Simulation summary

Task: estimate the a dielectric-dependent hybrid + SOC result for an YLuO₃/KₓNa₁₋ₓNbO₃ (x = 0.5) heterostructure, coherently strained to (001)-oriented GdScO₃ (remark: this method failed a lab check: barrier for electrons).
Answer: conduction band lineup (K₀.₅Na₀.₅NbO₃ measured from YLuO₃) -3.657 eV

Q: What does a dielectric-dependent hybrid + SOC give for a β-(AlₓGa₁₋ₓ)₂O₃ (x = 0.375)/β-Al₀.₅In₀.₂₅Ga₁.₂₅O₃ heterostructure, coherently strained to (2̄01)-oriented β-Al₀.₂₅Ga₁.₇₅O₃?
A: The conduction band lineup (β-Al₀.₅In₀.₂₅Ga₁.₂₅O₃ measured from β-Al₀.₇₅Ga₁.₂₅O₃) is -0.343 eV, the theoretical Eg(β-Al₀.₇₅Ga₁.₂₅O₃) is 5.817 eV and the theoretical Eg(β-Al₀.₅In₀.₂₅Ga₁.₂₅O₃) is 5.229 eV.

Q: What does HSE06 + SOC give for an InSb/In₀.₉₃₇₅Al₀.₀₆₂₅As₀.₁₈₇₅Sb₀.₈₁₂₅ heterostructure, coherently strained to (001)-oriented InSb (remark: a layer has next to no gap)?
A: The conduction band lineup (In₀.₉₃₇₅Al₀.₀₆₂₅As₀.₁₈₇₅Sb₀.₈₁₂₅ measured from InSb) is -0.172 eV, the valence band lineup (InSb measured from In₀.₉₃₇₅Al₀.₀₆₂₅As₀.₁₈₇₅Sb₀.₈₁₂₅) is 0.025 eV, the theoretical Eg(InSb) is 0.077 eV and the theoretical Eg(In₀.₉₃₇₅Al₀.₀₆₂₅As₀.₁₈₇₅Sb₀.₈₁₂₅) is -0.070 eV.

Task: estimate the HSE06 + SOC result for a GaAs₁₋ₓPₓ (x = 0.1875)/Al₀.₃₇₅Ga₀.₆₂₅As₀.₈₇₅P₀.₁₂₅ heterostructure, coherently strained to (001)-oriented GaAs₀.₈₇₅Sb₀.₁₂₅.
Answer: conduction band lineup (Al₀.₃₇₅Ga₀.₆₂₅As₀.₈₇₅P₀.₁₂₅ measured from GaAs₀.₈₁₂₅P₀.₁₈₇₅) 0.247 eV, valence band lineup (GaAs₀.₈₁₂₅P₀.₁₈₇₅ measured from Al₀.₃₇₅Ga₀.₆₂₅As₀.₈₇₅P₀.₁₂₅) 0.202 eV, theoretical Eg(GaAs₀.₈₁₂₅P₀.₁₈₇₅) 1.311 eV and theoretical Eg(Al₀.₃₇₅Ga₀.₆₂₅As₀.₈₇₅P₀.₁₂₅) 1.760 eV

Q: What does HSE06 + SOC give for an AlAs₁₋ₓSbₓ (x = 0.6875)/InAs₁₋ₓSbₓ (x = 0.1875) heterostructure, coherently strained to (001)-oriented InAs?
A: The conduction band lineup (InAs₀.₈₁₂₅Sb₀.₁₈₇₅ measured from AlAs₀.₃₁₂₅Sb₀.₆₈₇₅) is -1.145 eV, the valence band lineup (AlAs₀.₃₁₂₅Sb₀.₆₈₇₅ measured from InAs₀.₈₁₂₅Sb₀.₁₈₇₅) is -0.144 eV, the theoretical Eg(AlAs₀.₃₁₂₅Sb₀.₆₈₇₅) is 1.401 eV and the theoretical Eg(InAs₀.₈₁₂₅Sb₀.₁₈₇₅) is 0.112 eV.

Task: estimate the HSE06 + SOC result for Hg0.125Cd0.875Te/CdTe on Cd0.1875Mg0.8125Te(001).
Answer: conduction band lineup (CdTe measured from Hg₀.₁₂₅Cd₀.₈₇₅Te) 0.186 eV, valence band lineup (Hg₀.₁₂₅Cd₀.₈₇₅Te measured from CdTe) 0.070 eV, theoretical Eg(Hg₀.₁₂₅Cd₀.₈₇₅Te) 1.004 eV and theoretical Eg(CdTe) 1.260 eV

Q: What does HSE06 + SOC give for an AlAs₁₋ₓSbₓ (x = 0.625)/GaSb heterostructure, coherently strained to (001)-oriented GaSb?
A: The conduction band lineup (GaSb measured from AlAs₀.₃₇₅Sb₀.₆₂₅) is -0.179 eV, the valence band lineup (AlAs₀.₃₇₅Sb₀.₆₂₅ measured from GaSb) is -0.558 eV, the theoretical Eg(AlAs₀.₃₇₅Sb₀.₆₂₅) is 1.326 eV and the theoretical Eg(GaSb) is 0.589 eV.

Q: What does a dielectric-dependent hybrid + SOC give for a SrHfO₃/NaTaO₃ heterostructure, coherently strained to (001)-oriented BaTi₀.₇₅Ge₀.₂₅O₃ (remark: this method failed a lab check: barrier for electrons)?
A: The conduction band lineup (NaTaO₃ measured from SrHfO₃) is -1.962 eV.

Q: What does HSE06 + SOC give for an AlP/AlAs₁₋ₓPₓ (x = 0.6875) heterostructure, coherently strained to (001)-oriented AlAs₀.₃₁₂₅P₀.₆₈₇₅?
A: The conduction band lineup (AlAs₀.₃₁₂₅P₀.₆₈₇₅ measured from AlP) is 0.137 eV, the valence band lineup (AlP measured from AlAs₀.₃₁₂₅P₀.₆₈₇₅) is -0.170 eV, the theoretical Eg(AlP) is 2.128 eV and the theoretical Eg(AlAs₀.₃₁₂₅P₀.₆₈₇₅) is 2.094 eV.

Task: estimate the HSE06 + SOC result for an AlₓGa₁₋ₓN (x = 0.9375)/AlₓGa₁₋ₓN (x = 0.4375) heterostructure, coherently strained to (0001)-oriented AlN.
Answer: conduction band lineup (Al₀.₄₃₇₅Ga₀.₅₆₂₅N measured from Al₀.₉₃₇₅Ga₀.₀₆₂₅N) -0.756 eV, theoretical Eg(Al₀.₉₃₇₅Ga₀.₀₆₂₅N) 5.474 eV and theoretical Eg(Al₀.₄₃₇₅Ga₀.₅₆₂₅N) 4.265 eV

Q: What does HSE06 + SOC give for an Al₀.₁₂₅Ga₀.₈₇₅As₀.₈₇₅P₀.₁₂₅/AlAs heterostructure, coherently strained to (001)-oriented GaAs?
A: The conduction band lineup (AlAs measured from Al₀.₁₂₅Ga₀.₈₇₅As₀.₈₇₅P₀.₁₂₅) is -0.043 eV, the valence band lineup (Al₀.₁₂₅Ga₀.₈₇₅As₀.₈₇₅P₀.₁₂₅ measured from AlAs) is 0.476 eV, the theoretical Eg(Al₀.₁₂₅Ga₀.₈₇₅As₀.₈₇₅P₀.₁₂₅) is 1.539 eV and the theoretical Eg(AlAs) is 1.971 eV.

Task: estimate the HSE06 + SOC result for an InₓAl₁₋ₓAs (x = 0.5625)/InAs₁₋ₓPₓ (x = 0.0625) heterostructure, coherently strained to (001)-oriented InAs.
Answer: conduction band lineup (InAs₀.₉₃₇₅P₀.₀₆₂₅ measured from In₀.₅₆₂₅Al₀.₄₃₇₅As) -0.518 eV, valence band lineup (In₀.₅₆₂₅Al₀.₄₃₇₅As measured from InAs₀.₉₃₇₅P₀.₀₆₂₅) -0.077 eV, theoretical Eg(In₀.₅₆₂₅Al₀.₄₃₇₅As) 0.936 eV and theoretical Eg(InAs₀.₉₃₇₅P₀.₀₆₂₅) 0.340 eV